Formula  Symmetry  Functional  Result
Nb2RuPtSn2  I-42d  r2SCAN meta-GGA  average QTAIM atomic volume of Nb 15.7 Å3; average QTAIM atomic volume of Ru 21.6 Å3; average QTAIM atomic volume of Pt 24.7 Å3; average QTAIM atomic volume of Sn 21.0 Å3
NaGe3SbTe5  R3m  r²SCAN+rVV10  E_hull 30 meV/atom; E_coh 3.09 eV atom⁻¹; crystallographic density Dx 5.84 g cm⁻³; spin-orbit-corrected formation energy per atom -0.220 eV atom⁻¹
intermetallic Ba2Pt7In12  P-6  r2SCAN meta-GGA  DOS(EF) (with SOC) 0.36 per eV per atom
intermetallic YMg2Au3  P-3m1  r2SCAN meta-GGA  yttrium electric field gradient (Vzz) -2.20 ×10²¹ V/m²; asymmetry parameter of the electric field gradient at Y 0.00
francium vanadium bromide FrV2Br6  C2/m  r²SCAN+U+rVV10  shortest V–Br bond length 2.58 Å; shortest Fr–Br bond length 3.63 Å
intermetallic Gd3Ga2  I4/mcm  r2SCAN meta-GGA  minimum Ga–Ga interatomic distance 2.78 Å; shortest Gd–Ga bond length 2.95 Å
intermetallic ScHfRh  P4/nmm  r2SCAN meta-GGA  computed VBM–CBM gap 0.00 eV
sodium cobalt palladium oxide Na2CoPdO4  P2/m  r²SCAN+U  ⟨q_Bader⟩(Na) 0.87 e; ⟨q_Bader⟩(Co) 1.51 e; ⟨q_Bader⟩(Pd) 1.16 e; ⟨q_Bader⟩(O) -1.10 e
Li2TlPS4  I-42m  r2SCAN meta-GGA  shortest P–S bond length 2.05 Å; shortest Li–S bond length 2.55 Å; shortest Tl–S bond length 3.16 Å
ZnBeTe2  Pmn21  r²SCAN+rVV10 shifted to the HSE06 gap  refractive index na at 589 nm 2.83; real part of the refractive index for E ∥ b at 589 nm 2.87; RI at 589 nm (along c) 2.85
NiCoPd2Te6  R3  r2SCAN meta-GGA  electron occupation of the 3d subshell per nickel atom 8.8; occupied Ni 3d band centre relative to EF -2.42 eV; electron occupation of the 3d subshell per cobalt atom 7.9; occupied Co 3d band centre relative to EF -1.91 eV; electron occupation of the 4d subshell per palladium atom 9.2; occupied Pd 4d band centre relative to EF -3.80 eV
silver tantalum sulfide Ag3TaS4  P-43m  GW (G0W0 from r²SCAN)  computed VBM–CBM gap 2.90 eV